Simulation summary

compound; symmetry; case; observed; method; remark; result
TaMo₇; P4/mmm; point defect V_Mo× (site 4 of 4), calculated in a cell of 32 atoms; -; DFT (PBEsol); -; electronic DOS in a window of about ±0.4 eV centered on the Fermi energy 0.595 states/eV per atom
Rh₂PtNi; P4/mmm; point defect Li_Ni, substitution level 1/8; -; BEEF-vdW; doubtful: it includes the strain energy of another functional's geometry; energy of substitution -0.6 eV
NiSe (001) surface; P4₂/mnm; 10.7 Å thick; -; DFT (r2SCAN); -; work function 5.0 eV
Ba2SnTiO6; Fm-3m; Ga substituting for Ti, 1 in 4; -; MS1; doubtful: it includes the strain energy of another functional's geometry; energy of substitution 6.4 eV
Ag2CuAl2; R-3m; (10-11) surface, 7.4 Å film; -; DFT-LDA; -; work function 4.3 eV
Al5AsSb4; Imm2; -; -; r²SCAN+rVV10; -; calculated electronic band gap 1.2 eV
CaLa₂Zn (001) surface; Immm; 12.3 Å thick; -; DFT (r2SCAN); -; work function 2.5 eV
Pb₇SSe₅Te; Cm; point defect V_Se× (site 1 of 5), 42-atom supercell, referenced to the pure elements; -; DFT (r2SCAN); -; formation energy 2.6 eV
Ta₄Al₅ (100) surface; I4/mmm; 8.8 Å thick; -; DFT (r2SCAN); -; electronic DOS in a window of about ±0.2 eV centered on the Fermi energy 0.563 states/eV per atom
LiAlH4; I41/a; -; LiAlH4 (P21/c): density = 0.917 g/cm³ (relative density); hybrid DFT (HSE06); -; "lattice constant a 4.552 Å; lattice constant c 10.20 Å; volumetric mass density 1.193 g cm⁻³; mean nearest-neighbour distance 1.706 Å; shortest interatomic distance 1.638 Å"
ZnO; F-43m; point defect Pt_Zn, substitution level 1/16; -; AM05; -; max. atomic spin moment ms 1.236 μB
AuAg₂; Fddd; point defect Cu_Au, substitution level 1/8; -; rev-vdW-DF2; -; electronic DOS in a window of about ±0.4 eV centered on the Fermi energy 0.289 states/eV per atom
La3Sb; Pm-3m; Ge substituting for Sb, 1 in 8; -; DFT (r2SCAN); -; electronic DOS in a window of about ±0.4 eV centered on the Fermi energy 1.126 states/eV per atom
Co₃Pt₄Ni (100) surface; I4/mmm; 7.5 Å thick; -; HISS; -; work function 4.7 eV
PtPd2Te3Se3; R3; sheet, 1 layer; -; HSE06+D3(BJ); -; calculated lowest direct bandgap 0.955 eV
LaRh₂NiGa₄; R-3m; -; -; DFT (r2SCAN); -; ΔHf -0.7 eV/atom